Compound  Space group  System  Method  Result
Ge2Ni3SiTi3(10-10) surface  P-62m  21.3 Å film  DFT (LDA)  density of states within about 0.2 eV of the Fermi level 0.803 states/eV per atom
LiP  P21/c  (010) surface, 4.9 Å film  HLE17  electron affinity 4.8 eV
S7TaTeW3  P3m1  -  rVV10  density of states within about 0.4 eV of the Fermi level 0.231 states/eV per atom
Mo3Ti4(001) surface  C2/m  10.4 Å film  DFT-r2SCAN  surface energy 2.5 J/m2